Simulation summary

* SiI2 on Si-terminated TiSi(210) (b < c < a setting): r2SCAN+rVV10//rev-vdW-DF2 (remark: the same calculation in rev-vdW-DF2 missed its lab check; a bond is so stretched that an adsorbate may be little more than its pieces) E_ads (negative if bound) -3.13 eV, E_form (ref. HI(g), SiH4(g), H2(g)) -2.95 eV
* SiH4 on fluorinated α-Al2O3(0001) (5.1 terminal and 5.1 bridging F per nm²), coverage 0.73 per nm², intact: HSE06-D3//r2SCAN+rVV10 (remark: not checked against measurements) adsorption energy E_ads (negative = exothermic) -0.35 eV
* H2O adsorbed on the Co/Si termination of CoSi2(110): optB88-vdW//rev-vdW-DF2 (remark: the same calculation in rev-vdW-DF2 missed its lab check) E_ads (negative if bound) -0.53 eV
* NEt3 adsorbed on Ru(0001), with a full layer of H in fcc hollows, coverage 0.99 per nm², intact: r2SCAN+rVV10 (remark: not checked against measurements; at best metastable, as a reacted form is lower in r2SCAN+rVV10) adsorption energy E_ads (negative = exothermic) -0.69 eV
* Mo(CO)6 adsorbed on silanol-terminated α-cristobalite SiO2(101), 4.9 single (non-geminal) silanols per nm², coverage 0.61 per nm², intact: ωB97M-V//r2SCAN+rVV10 (remark: the same calculation in r2SCAN+rVV10 missed its lab check) adsorption energy E_ads (negative = exothermic) -0.58 eV
* dicobalt hexacarbonyl tert-butylacetylene adsorbed on 4H-SiC(0001), with one OH on each top Si atom, coverage 0.56 per nm², intact: r2SCAN+rVV10 (remark: not checked against measurements; an idealized termination) adsorption energy E_ads (negative = exothermic) -0.85 eV
* SiF(CH3)3 on Mo(110): rev-vdW-DF2 (remark: this method missed its lab check) E_ads (negative if bound) -0.54 eV, reaction energy of formation from gaseous CH4, SiH4, HF and H2 -1.25 eV
* SiH4 adsorbed on aminated monoclinic HfO2(001), with 3.8 bridging NH2 and 3.8 bridging OH per nm², coverage 0.95 per nm², intact: HSE06-D3//r2SCAN+rVV10 (remark: not checked against measurements; the surface is metastable, as it has a lower form) adsorption energy E_ads (negative = exothermic) -0.42 eV
* Al(C2H5)3 on Al/Ni-terminated NiAl(110) with 5.3 preadsorbed C2H5 per nm², 0.94 nm² cell: optB88-vdW//rev-vdW-DF2 (remark: the same calculation in rev-vdW-DF2 missed its lab check on clean surfaces; the layer rearranges into a lower form than its reference; an adsorbed state may be short-lived) E_ads (negative if bound) -0.88 eV
* atomic I adsorbed on Si-terminated PtSi(011) (axes b < a < c) precovered with 3.8 CH2CHCH2 per nm², 1.58 nm² cell: RPBE//rev-vdW-DF2 (remark: the same calculation in rev-vdW-DF2 missed its lab check on clean surfaces) E_ads (negative if bound) -1.94 eV, shift in adsorption energy vs. the clean surface (positive if weaker) 0.38 eV
* RuO4 adsorbed on the clean anatase TiO2(101) surface, coverage 0.86 per nm², intact: RPBE-D3//r2SCAN+rVV10 (remark: not checked against measurements) adsorption energy E_ads (negative = exothermic) -0.71 eV
* SiMe2(NMe2)2 adsorbed on AlN(0001), with NH2 on three in four of the top Al atoms and NH3 on the rest, coverage 1.00 per nm², intact: ωB97M-V//r2SCAN+rVV10 (remark: not checked against measurements; the slab has an unscreened polarization field) adsorption energy E_ads (negative = exothermic) -0.68 eV
* HI adsorbed on Si(100)-(2×1), with one Cl on each dimer atom, coverage 0.85 per nm², intact: r2SCAN+rVV10 in VASP (remark: not checked against measurements) adsorption energy E_ads (negative = exothermic) -0.18 eV
* H2Se adsorption complex on Si0.5Ge0.5(100)-(2x1) at an hydrogen coverage of one atom per dimer atom, coverage 0.82 per nm², intact: r2SCAN+rVV10 (remark: not checked against measurements; one random arrangement of the alloy) adsorption energy E_ads (negative = exothermic) -0.22 eV
* SiMeCl3 adsorbed on TiN(111), with a full layer of NH in the places of the next N, coverage 1.08 per nm², intact: vdW-DF2 (remark: not checked against measurements; an idealized termination) adsorption energy E_ads (negative = exothermic) -0.42 eV
* HfCl4 adsorbed on the clean β-Si3N4(10-10) surface, coverage 0.76 per nm², intact: RPA+rSE@PBEsol//r2SCAN+rVV10 (remark: not checked against measurements; partly dissociated, with a bond stretched by over 18%; at best metastable, as a reacted form is lower in r2SCAN+rVV10) adsorption energy E_ads (negative = exothermic) -2.03 eV